Calculated properties

| formula | space group | method | magnetization M [μ_B/atom] |
|---|---|---|---|
| AlHf6Ge13O42As | P1 | r²SCAN | 0.0 |
| InLa2KO5 | I4/mcm | r²SCAN | 0.0 |
| CaTl2Se2 | Ibam | rev-vdW-DF2 | 0.0 |
| CrGaO3 | R3c | HSE06 | 0.6 |
| Zr13C8Se8 | R-3m | r²SCAN | 0.0 |
| ZnCaLiSiC6 | P-3m1 | r²SCAN | 0.0 |
| MgGa3GeN5 | Cmc21 | r²SCAN | 0.0 |
| Sr8Ba3Rb2Te12 | R-3m | vdW-DF-cx | 0.0 |